cubic GeTe (Fm-3m) by HSE06@PBE -> calculated direct band gap 0.504 eV
MnZn3 (P4/mmm, No. 123), biaxial ε_∥ = +1.5%, (100) plane by revPBE -> net spin moment 0.0 μB/atom
InBPAs (Pmm2, No. 25) by PET-OMat-S (machine-learned potential) -> compression modulus 81 GPa
Li2TiMoO6 (R3, No. 146), with the lattice vectors of Li2HfMoO6 by GGA-PBE -> nearest-neighbor distance averaged over all atoms 1.880 Å, ⟨d⟩ from the Ti site to its 6 NNs 2.044 Å
Ge2N2O (Cmc21, No. 36), uniaxial [010] strain of +3%, laterally clamped by HSE06@PBE -> calculated direct band gap 4.059 eV
sodium indate (R-3m, No. 166), under 5 GPa pressure by GGA-PBE -> volume strain ε_V -4.927 %
Zr2N2O (P1, No. 1), uniaxial strain ε = -3% along [001] by HSE06@PBE -> calculated energy band gap 3.2 eV
NbTa3P4 (Pm), +2.4% uniaxial strain along [100], other dimensions held by GGA-PBE -> mean density of states in a window of roughly ±0.2 eV centred on E_F 0.428 states/eV per atom, strain-induced change in total energy 6.618 meV per atom, uniaxial tensile stress (negative in compression) 5.351 GPa